{"formula": "SbNbTe4", "sg": "P-6m2, #187", "xc": "PBE+D3(BJ)", "density [g/cm³]": 7.321, "mean distance to the nearest neighbour [Å]": 2.912, "lattice constant a [Å]": 3.711, "lattice constant c [Å]": 13.79, "mean distance from the Te site to its 3 nearest neighbours [Å]": 2.912}